Calculated properties

wurtzite GaN with 8.33% In on the cation sublattice, (0001) film at +2% biaxial strain, one quasi-random Ga44In4N48 cell, single domain by GGA-PBEsol (remark: not checked against measurements) => C11 296 GPa, C12 97 GPa, C13 85 GPa, C33 324 GPa, C44 89 GPa
Y-doped monoclinic Hf0.5Zr0.5O2 (P21/c) with Y on 6.25% of cation sites and charge-compensating vacancies on 1.56% of O sites, clamped to the polar phase's (001) plane at 0% biaxial strain, in its own lowest orientation, one quasi-random Hf15Zr15Y2O63 cell by r²SCAN+rVV10 (remark: not checked against measurements) => mean strain-clamped static permittivity, electronic plus ionic 18.1, zero-frequency out-of-plane permittivity, strain-clamped, with the long axis along the film normal and an in-plane twofold axis 15.5, average high-frequency dielectric constant ε∞ 4.67, lowest eigenvalue of the clamped static dielectric tensor 15.2, second-largest principal static permittivity at constant strain 19.2, largest principal static relative permittivity ε^S 19.7
HfO2/SiO2 on Si(001) (model 2), O atom (bonded to 1 Si at 1.60 Å and 1 Hf at 1.94 Å with an angle of 104°; 0.5 Å into the amorphous SiO2 from the SiO2/HfO2 interface nearest the channel's upper face) in a stack by r²SCAN ΔSCF on HSE06 geometries (remark: atoms' shifts narrowly missed their lab check; one small model of the interface) => O 1s XPS chemical shift referenced to the mean line in the interior of the amorphous SiO2 above the channel -1.27 eV
gas-phase dissociative ionization e⁻ + AlMeF2 → AlF2 + CH3⁺ + 2 e⁻ by CCSD(T)//ωB97X-D3(BJ) (remark: not checked against measurements) => 0 K thermochemical threshold energy 13.43 eV
structurally rearranged OH-functionalized amorphous Al2O3 surface following OH-to-F ligand exchange at 5.4 nm⁻², 1.11 nm² cell by rev-vdW-DF2//r²SCAN+rVV10 (remark: a rebuilt layer, which a real surface needn't reach; one patch of a glass that a learned potential made) => vacuum level shift relative to the unmodified surface, referenced to the electrostatic potential deep in the slab 1.59 eV
4H-SiC in P63mc, interstitial Si, 4H polytype, charge +3, spin 1/2, about C3v symmetry, nucleus: C with 4 Si at 1.82 to 1.90 Å, 4.1 Å from the atom with the most spin, mean of 3 alike by HSE06 hybrid DFT (remark: this charge is never the stable one) => A(¹³C) principal value (smallest in magnitude) 22.8 MHz, ¹³C hyperfine tensor eigenvalue with the second-largest absolute value 22.9 MHz, ¹³C hyperfine tensor eigenvalue with the largest absolute value 30.1 MHz, part of the ¹³C hyperfine constant a_iso due to core-electron spin polarization -2.01 MHz
hydrolysis of the Si–Cl bond in SiH(SiH3)2–Cl (a cluster model of halogen-etched silicon) in aqueous solution, 3 further explicit waters, in pure water, associative path by ωB97M-V/SMD//B3LYP-D4 (remark: this method missed its lab check; the change with temperature is unreliable; rough, as its top isn't a saddle) => effective activation Gibbs energy at 80 °C (maximum rise above the lowest preceding minimum, reactants included) 35.1 kJ mol⁻¹, per-bond log10 TST rate (rate in s⁻¹) in water alone at T = 80 °C 7.7, effective activation Gibbs energy at 160 °C (maximum rise above the lowest preceding minimum, reactants included) 46.2 kJ mol⁻¹, per-bond log10 TST rate (rate in s⁻¹) in water alone at T = 160 °C 7.4
the aqueous oxidation of the Ge-Si bond of GeF3-SiH3 (a cluster model of SiGe) by peracetic acid, 3 further explicit waters, etchant at 1 mol/L, multistep oxidation by ωB97M-V/C-PCM//B3LYP-D4 (remark: this method missed its lab check; the change with temperature is unreliable; ωB97M-V's barriers for Ge and SiGe are far above those from measured etch rates) => log10 of the reaction rate per bond in 1/s from the Eyring equation at 80 °C with 1 M etchant 1.0
bare C54-TiSi2(001), surface Ti atom (bonded to 2 H and 8 Si; level with the adsorbate-free surface's top heavy atom) beside intact adsorbed H2, coverage 0.64 per nm² by r²SCAN on r²SCAN+rVV10 geometries (remark: the thin slab distorts; the surface is metastable, as it has a lower form) => ground-state Bader charge of Ti 1.23 e, Bader charge on core-ionised Ti, counting the hole's positive charge 0.83 e
Hf(NH2)I* + H* → Hf(NH2)* + HI* step on the (100) surface of HfN with mixed Hf/N termination by optB88-vdW//rev-vdW-DF2 (remark: the same calculation in rev-vdW-DF2 missed its lab check; the program warned about an electronic state; close to its periodic image, so may depend on the cell's size; freeing the products takes more than this barrier; probably too high; only an estimate, as no saddle converged; a reactant or product has no intact minimum) => reaction barrier referenced to the separately adsorbed reactants 2.81 eV
the gas-phase dissociative electron attachment e⁻ + MoCl2Br2 → MoCl2Br + Br⁻ by r²SCAN-D4//ωB97X-D3(BJ) (remark: not checked against measurements) => 0 K thermochemical threshold energy -0.23 eV
the first transition state in the aqueous cleavage of the Ge-Si bond of GeH(GeH3)2-SiH3 (a cluster model of SiGe) by water, 3 further explicit waters, in pure water, direct path with no adduct; at this point: Ge-O forms and Ge-Si breaks by ωB97M-V/SMD//B3LYP-D4 => Wiberg bond index of the Ge–Si bond to the leaving group 0.11, IAO atomic charge at the Ge centre 0.47 e, IAO atomic charge on the departing Si atom -0.29 e, Ge-O Wiberg bond order (forming bond) 0.50
amorphous InGaZnO4, O atom (bonded to 1 In, 1 Ga and 1 Zn at 1.86 to 2.11 Å), defect-free, quenched sample 8 by LAK on r²SCAN geometries (remark: such values missed their lab check; a learned potential made the glass) => nuclear quadrupole coupling constant C_Q of ¹⁷O 4.07 MHz
pair of neutral Li and Cr atoms in vacuum, lowest electronic state found, spin-unrestricted by scalar-relativistic r²SCAN => expectation value of S² at a separation of 0.3 Å 0.75, expectation value of S² at a separation of 0.35 Å 0.75, expectation value of S² at a separation of 0.4 Å 0.75, expectation value of S² at a separation of 0.45 Å 0.75, expectation value of S² at a separation of 0.5 Å 0.75, expectation value of S² at a separation of 0.6 Å 0.75
(0001)-oriented wurtzite AlN between short-circuited nitrogen-terminated NbN(111) electrodes, 8 cation planes thick, rock-salt NbN strained to fit the film, abrupt single-domain model, planes counted from the interface that the polarization points away from by r²SCAN+rVV10 (remark: not checked against measurements; an electrode reconstructed) => polar cation–anion offset (out of plane, cation plane no. 1) 0.52 Å, polar cation–anion offset (out of plane, cation plane no. 2) 0.57 Å, polar cation–anion offset (out of plane, cation plane no. 3) 0.57 Å, polar cation–anion offset (out of plane, cation plane no. 4) 0.57 Å, polar cation–anion offset (out of plane, cation plane no. 5) 0.57 Å, polar cation–anion offset (out of plane, cation plane no. 6) 0.57 Å
aqueous equilibrium [Au(SO3)(H2O)]⁻ + SO3²⁻ ⇌ [Au(SO3)2]³⁻ + H2O, ligand, in any protonation state: sulfite by r²SCAN-D4/SMD//B3LYP-D4 with 12 explicit outer waters (remark: the same calculation in ωB97M-V/SMD missed its lab check; the method's mean absolute error on like measurements is 1.9 log units) => log K for binding at 25 °C 8.6
YAl3N4 in Cm, O(N), an ordered alloy, on the 2a site with 2 Al + 2 Y neighbours at a mean 1.99 Å by r2SCAN meta-GGA (remark: this charge state isn't settled) => d_min(O–Al), q = 0 1.79 Å, Δr(O) from the lattice site, q = 0 0.29 Å
Si-N bond scission by aqueous HF in Si(NH2)2(OH)-NH2 (a model cluster for Si3N4), 3 further explicit waters, etchant at 1 mol/L, associative path by LC-ωPBE-D3(BJ)/SMD//B3LYP-D4 (remark: this method missed its lab check; ωB97M-V's Si-N barriers are far below those from measured etch rates) => effective activation Gibbs energy at 25 °C (maximum rise above the lowest preceding minimum, reactants included) 24.2 kJ mol⁻¹, log10 of the reaction rate per bond in 1/s from the Eyring equation at 25 °C with 1 M etchant 8.6
clean Mo(110) surface, reaction Ru(dmpd)2 → C14H21Ru* + H* (by C-H scission; Ru(dmpd)2 = bis(2,4-dimethylpentadienyl)ruthenium), 1.12 nm² cell, gas at 10 Pa by transition-state theory on rev-vdW-DF2//r²SCAN+rVV10 (remark: this method missed its lab check on sticking probabilities; the adsorbed molecule has a nearly broken bond) => Arrhenius parameter Ea for the rate constant from the adsorbed state at 250 °C 0.19 eV, log10 k_fwd (k_fwd in s⁻¹, adsorbed reactant) at 250 °C 11.5
dimerized (100) surface of Si0.5Ge0.5 with (2×1) periodicity and one hydrogen atom adsorbed on each dimer atom, Ru atom (in C12H15Ru; bonded to H and 7 C, and to Si of the surface) of reacted (benzene)(1,3-cyclohexadiene)ruthenium (turned into C12H15Ru (with H from the slab, on Si)), coverage 0.82 per nm² by PBEsol ΔSCF on r²SCAN+rVV10 geometries (remark: its lab check passed, but had no case like this; one random arrangement of the alloy; its calibration, in a metal, may not carry over; other products may be lower; less sure for a transition metal in a compound) => Ru 3d5/2 binding energy (referenced to the vacuum level of the adsorbate-free surface, calibrated to one measured line) 284.55 eV
clean W(110) surface, reaction Mo(NtBu)2(NMe2)2 → Mo(NtBu)2(NMe2)* + NMe2* (Mo(NtBu)2(NMe2)2 = bis(tert-butylimido)bis(dimethylamido)molybdenum), 1.48 nm² cell by rev-vdW-DF2//r²SCAN+rVV10 (remark: not checked against measurements) => reaction energy from the separated reactants to the adsorbed products -5.34 eV
clean Cu(111) surface, dichlorobis(cyclopentadienyl)hafnium adsorbed on a full inhibitor layer of acetylacetone (enol) (bound by Hacac → C5H7O2* + ½ H2; 2.7 per nm²), less one molecule per cell,, 1.48 nm² cell by transition-state theory on optB88-vdW//r²SCAN+rVV10 (remark: not checked against measurements; the inhibitors move aside, over an unknown barrier; with estimated vibrations) => Arrhenius activation energy of molecular desorption at 250 °C 1.07 eV, log10 k_des (k_des in s⁻¹) for desorption of the intact molecule at 150 °C 4.9, log10 k_des (k_des in s⁻¹) for desorption of the intact molecule at 250 °C 7.4, log10 k_des (k_des in s⁻¹) for desorption of the intact molecule at 350 °C 9.0
Ti(NH2)2⁺ + Cl + 2e⁻ channel in electron ionization of gaseous TiCl(NH2)2 by PBE0-D3(BJ)//ωB97X-D3(BJ) (remark: not checked against measurements) => 0 K thermochemical threshold energy 11.34 eV
elementary step MoCl5* + * → MoCl4* + Cl* on tetragonal MoSi2(112) with Si termination by harmonic transition-state theory on rev-vdW-DF2 (remark: this method missed its lab check on barriers) => log10 kf(200 °C) in s⁻¹ 12.0, log10 kf(300 °C) in s⁻¹ 12.2, log10 kf(400 °C) in s⁻¹ 12.3, log10 of the reverse rate coefficient in s⁻¹ per surface site at 300 °C, for unit coverages of the reacting species 6.6, log10 of the reaction probability per gas-surface collision at 300 °C 0.0